formula & case & theory & spin population summed over all C atoms [electrons] & spin population summed over all Cu atoms [electrons] & spin population summed over all Si atoms [electrons] \\
\hline
4H-carborundum & Cu at the Si position, 4H polytype, charge +1, spin 1, on the hexagonal site of Si, about C1 symmetry & HSE06 & 1.47 & 0.41 & 0.12 \\